Calculated properties

With SG4, we obtain for Ga5Ge (Cmmm, no. 65) a DOS near E_F (about ±0.2 eV) of 0.364 states/eV per atom. With HSE06 hybrid DFT, we obtain for NaLiTiTeO6 (R3, no. 146) a crystal density of 4.150 g/cm³, an avg. NN distance r_NN of 1.945 Å, a unit-cell edge length a of 5.161 Å, a lattice parameter c of 15.68 Å, an average distance between Na and its 6 nearest neighbours of 2.405 Å and an average distance between Li and its 6 nearest neighbours of 2.486 Å. Calculations on HfNb2Si2(100) surface (P4/mbm, no. 127) (10.2 Å film) with HISS+SOC yield a work function of 4.05 eV. Calculations on CsLu2Br7 (Cmmm, no. 65) with PET-OMat-S (machine-learned potential) yield an elastic Debye temperature θ_D of 170.3 K. Calculations on Sr3SiCl2(100) surface (Immm, no. 71) (12.2 Å film) with DFT-LDA (remark: doubtful: it includes the strain energy of another functional's geometry) yield a surface formation energy of 0.49 J m-2. With r2SCAN meta-GGA, we obtain for the point defect V_Pt[0] (next to 4 Cr and 8 Pt) in YCrPt6 (P4/mmm, no. 123) (32-atom cell) (remark: doubtful) a net μ_spin per cell of 11.21 μ_B. With PET-OMat-S (machine-learned potential), we obtain for Nb2VSi2 (P4/mbm, no. 127) a Hill shear modulus of 110.2 GPa, a Young's modulus (Voigt–Reuss–Hill average) of 276.5 GPa, a C11 of 307.8 GPa, a C12 of 131.0 GPa, a C13 of 128.9 GPa and a C33 of 295.0 GPa. With r2SCAN meta-GGA, we obtain for the point defect Si_Cu[0] in TbCuSi (P63/mmc, no. 194) (24-atom cell, from the pure elements) (remark: doubtful: it includes the strain energy of another functional's geometry) a formation energy of -0.07 eV. With HSE06 hybrid DFT, we obtain for vanadium at the Pt position in fluorite-type PtSn2 (1 in 8) (remark: doubtful) a substitution energy of 1.50 eV. With DFT (PBEsol), we obtain for TaCo4Al5(101) surface (P4/mmm, no. 123) (8.3 Å film) a DOS near E_F (about ±0.2 eV) of 0.688 states/eV per atom. With vdW-DF-cx, we obtain for Lu2MoWN6 (R3, no. 146) (remark: doubtful: it includes the strain energy of another functional's geometry) a formation energy per atom of -1.32 eV per atom. Calculations on Ti2RuB2 (P4/mbm, no. 127) with r2SCAN meta-GGA yield a theoretical VBM–CBM gap of 0.00 eV. With MACE-MPA-0 (machine-learned potential), we obtain for Ir2Ni(100) surface (Immm, no. 71) (12.1 Å film) a surface formation energy of 2.57 J m-2. Calculations on SrZn2Sn2(100) surface (P21/m, no. 11) (14.0 Å film) with r2SCAN meta-GGA yield a work function of 3.69 eV. With HSE06 hybrid DFT, we obtain for MnPt6Ni5(001) surface (P2/m, no. 10) (12.9 Å film) a magnetization M of 1.02 μB per atom. With N12, we obtain for La6NiSn2 (Fm-3m, no. 225) a DOS near E_F (about ±0.4 eV) of 1.290 states/eV per atom. Calculations on a neutral Pt vacancy (site 3 of 3) in BaPt3 (C2/m) (36-atom cell, Pt-rich) with DFT (PBEsol) yield a formation energy of 1.74 eV. Calculations on Ti2MoAu(110) surface (Fm-3m, no. 225) (6.7 Å film) with optB88-vdW yield a theoretical VBM–CBM gap of 0.00 eV. With r2SCAN meta-GGA, we obtain for barium chromate(110) surface (I41/amd, no. 141) (8.3 Å film) an electron affinity χ of 4.46 eV. Calculations on ordered HgTe0.5S0.5 (P1, no. 1) with DFT (PBEsol) yield an average distance between S and its 4 nearest neighbours of 2.744 Å. Calculations on the point defect V_Rb[0] (17-fold site) in Rb2ZnAsH (P21/m, no. 11) (30-atom cell) with DFT-LDA yield a theoretical largest energy gap near the Fermi level of 1.419 eV and a theoretical energy separation between the highest filled and lowest empty states of 0.000 eV. With r2SCAN+rVV10, we obtain for the point defect Mg_Sn in rock salt tin telluride (Fm-3m, no. 225) (1 in 16) a theoretical energy separation between the highest filled and lowest empty states of 0.024 eV. With r2SCAN+SOC, we obtain for ZrNiAuAl(10-10) surface (P-3m1, no. 164) (3.7 Å film) a DOS near E_F (about ±0.2 eV) of 0.703 states/eV per atom. With HSE06 hybrid DFT, we obtain for GeCr2VS6 (R3, no. 146) a maximum site-projected spin moment of 2.949 μ_B. Calculations on ZnCdMnNbO6 (P1) with PBEsol+DMFT yield a long-time d-shell moment in the paramagnet (maximum over sites) of 3.888 μ_B and a largest instantaneous d-shell magnetic moment of 3.970 μ_B. Calculations on YGe (I41/amd) with r2SCAN+rVV10 yield a DOS near E_F (about ±0.2 eV) of 0.659 states/eV per atom. With r2SCAN-L, we obtain for the point defect Pb_As in Zr4C2SbAs (P-6m2, no. 187) (1 in 4) (remark: doubtful: it includes the strain energy of another functional's geometry) a substitution energy of 2.51 eV. Calculations on Cu3AgAl3 (P1) with r2SCAN meta-GGA yield an average distance between Cu and its 12 nearest neighbours of 2.684 Å. Calculations on Ru3Ir3Co(11-20) surface (R3m, no. 160) (6.7 Å film) with r2SCAN meta-GGA (remark: doubtful) yield a work function of 4.50 eV. With TM, we obtain for Sb substituting for Se in Ag3TeSe3Br (R3m) (1 in 12) (remark: doubtful: it includes the strain energy of another functional's geometry) a substitution energy of 0.91 eV. With DFT-LDA, we obtain for a 2D slab of ZnTeMoO6 (P21212, no. 18) (2 layers) an electron affinity χ of 5.17 eV. With DFT (PBEsol), we obtain for a neutral Ti-on-Ge antisite in Ti3Ta2Ge3 (P63/mcm) (32-atom cell) a DOS near E_F (about ±0.4 eV) of 0.746 states/eV per atom.